DFT results

| Crystal | Space group | System | Functional | DOS near EF (about ±0.4 eV) [states/eV per atom] |
|---|---|---|---|---|
| ordered W0.5Mo0.5Ru3 | P-6m2 | neutral ruthenium vacancy (site 1 of 2), supercell size: 24 atoms | PBEsol | 0.992 |
| C1 Hf2 N3 Zr2 | R3m | sulfur atom occupying a nitrogen lattice site (next to 3 Hf and 3 Zr), 1 out of 12 | SCAN | 0.271 |
| ordered Hf0.75Zr0.25SnTe4 | - | freestanding sheet | PBEsol | 0.379 |
| C1 Ge1 Sn2 | P-4m2 | - | r2SCAN | 0.148 |